{"compound": "CaMgAu4In2", "space_group": "R-3m", "system": "(11-20) surface, 4.8 Å film", "method": "hybrid DFT (HSE06)", "remark": "doubtful", "vacuum work function [eV]": 3.7}